According to LDA, thorium magnesium boride (ThMg35B72) (No. 191) has a ΔHf of -0.1 eV per atom. At the r2SCAN level, ScHfSn (P4/nmm) shows a ΔHf of -0.6 eV per atom. According to r2SCAN, NbZn2Al (P3m1) has a ΔHf of -0.2 eV per atom. At the r2SCAN level, NiSO4 (Cmcm) shows a ΔHf of -1.4 eV per atom. In experiments on it, the formation enthalpy is -213.6 kcal/mol (298 K, dissociation pressure).